Computed values

thermal ALD of molybdenum films on Mo(110) from Mo(C6H6)2, with H2O as the second reactant, doses: 10 Pa for 2 s then 100 Pa for 10 s, with 5 s purges by a mean-field microkinetic model on optB88-vdW//rev-vdW-DF2 (worse than guessing on published processes) (remark: this model missed its lab check; the model has no sink for the precursor's carbon, so any that stays limits growth; saturation is unsure, as dense layers rebuild the surface; no growth of Mo, with solid C favoured; that may be false, as this functional puts deposition too far uphill) → net Mo growth per cycle (300 °C) 0.022 atoms/nm²
thermal ALD of Mo3Si on Si-terminated Mo3Si(110) from MoCl5, then SiH3CH3, doses: 10 Pa for 2 s then 100 Pa for 10 s, with 5 s purges by a mean-field microkinetic model on RPBE//rev-vdW-DF2 (worse than guessing on published processes) (remark: this model missed its lab check; saturation is unsure, as dense layers rebuild the surface; no growth of Mo3Si; that may be false, as this functional puts deposition too far uphill) → net Mo growth per cycle (100 °C) -0.054 atoms/nm², net Si growth per cycle (100 °C) -0.018 atoms/nm²